Simulation summary

Crystal & Symmetry & Method & Cell volume per atom [Å^3/atom] \\
\hline
BaPbTi2O6 & R3m & r2SCAN & 13 \\
Hg2NBr & P63/mmc & r²SCAN+rVV10 & 27 \\